At the r²SCAN level, Au2NiPd6 (C2/m, no. 12) shows a mean Bader atomic volume of nickel of 11.2 Å3, a mean Bader atomic volume of palladium of 15.2 Å3 and a mean Bader atomic volume of gold of 17.2 Å3. According to r²SCAN, Co3Hf2Sc2 (R-3m, no. 166) has a mean Bader atomic volume of scandium of 10.9 Å3, a mean Bader atomic volume of hafnium of 17.0 Å3 and a mean Bader atomic volume of cobalt of 21.4 Å3. According to r²SCAN, N3Y4 (Pm-3m, no. 221) has a mean Bader atomic volume of yttrium of 15.7 Å3 and a mean Bader atomic volume of nitrogen of 16.6 Å3. At the r²SCAN level, PtSn4 (P4/nbm, no. 125) shows a mean Bader atomic volume of platinum of 24.2 Å3 and a mean Bader atomic volume of tin of 23.9 Å3. At the r²SCAN level, OPb2Se (Pnma, no. 62) shows a mean Bader atomic volume of lead of 27.1 Å3, a mean Bader atomic volume of oxygen of 15.7 Å3 and a mean Bader atomic volume of selenium of 31.5 Å3. According to r²SCAN, ZrFeAs (Pnma) has a mean Bader atomic volume of zirconium of 14.5 Å3, a mean Bader atomic volume of iron of 13.3 Å3 and a mean Bader atomic volume of arsenic of 20.3 Å3. At the r²SCAN level, PtCuAu3 (C2/c) shows a mean Bader atomic volume of platinum of 17.2 Å3, a mean Bader atomic volume of copper of 11.2 Å3 and a mean Bader atomic volume of gold of 17.2 Å3. At the r²SCAN level, S3Ta2 (P6_322, no. 182) shows a mean Bader atomic volume of tantalum of 13.6 Å3 and a mean Bader atomic volume of sulfur of 21.2 Å3. At the r²SCAN level, ordered RhSn0.25Ge0.75 (Pm, no. 6) shows a mean Bader atomic volume of rhodium of 17.2 Å3, a mean Bader atomic volume of tin of 16.8 Å3 and a mean Bader atomic volume of germanium of 14.3 Å3. According to r²SCAN+U, F6HgNa2Ni (P2_1/c, no. 14) has a mean Bader atomic volume of sodium of 8.3 Å3, a mean Bader atomic volume of mercury of 18.3 Å3, a mean Bader atomic volume of nickel of 8.7 Å3 and a mean Bader atomic volume of fluorine of 14.3 Å3. According to r²SCAN+rVV10, RbBaBr3 (Pnma) has a mean Bader atomic volume of rubidium of 28.5 Å3, a mean Bader atomic volume of barium of 27.8 Å3 and a mean Bader atomic volume of bromine of 42.9 Å3. According to r²SCAN, Al2GaTi2 (P4/m, no. 83) has a mean Bader atomic volume of titanium of 12.3 Å3, a mean Bader atomic volume of gallium of 20.3 Å3 and a mean Bader atomic volume of aluminum of 16.8 Å3.